Calculated properties

According to DFT-r2SCAN, TiTaNi2Al2Si2 (Pmm2) has a mean distance from Si to its 12 nearest neighbours of 2.694 Å.
According to DFT-r2SCAN, TiVNi2SiGe3 (No. 12) has a mean distance from Si to its 12 nearest neighbours of 2.672 Å and a mean distance from Ge to its 12 nearest neighbours of 2.672 Å.